| compound | space group | case | theory | remark | result |
|---|---|---|---|---|---|
| orthorhombic V$_2$Ru$_2$Ga | Cmcm, orthorhombic | (001) slab, slab thickness = 8.3 Å | HISS | doubtful: it includes the strain energy of another functional's geometry | surface energy 2.76 J/m² |
| La6NiSn2 | Fm-3m | (111) surface, 5.9 Å film | SG4 | - | computed band gap 0.00 eV |
| CsNbCl6 | R-3m | Hf substituting for Nb, 1 in 4 | DFT-r2SCAN | - | net spin moment of the cell 1 μB; largest spin moment on one atom 0.110 μB |
| B2 iron monoaluminide | - | Fe-site Zn, on 1 of 16 sublattice sites | PBEsol+DMFT | - | largest lasting moment of a d shell in the paramagnet 0.896 μB; largest instantaneous moment of a d shell 1.816 μB |